Simulation summary

compound & functional & remark & electron barrier [eV] & hole barrier [eV] \\
\hline
monolayer PbI2 on NiTe2 & r2SCAN+rVV10 with HSE06 band edges & this method failed a lab check: a barrier's change between two contacts, against spectra & 0.376 & 2.21 \\
titanium disulfide contact to arsenene monolayer & r2SCAN+rVV10 with HSE06 band edges & this method failed a lab check: a barrier's change between two contacts, against spectra & 1.96 & 0.141 \\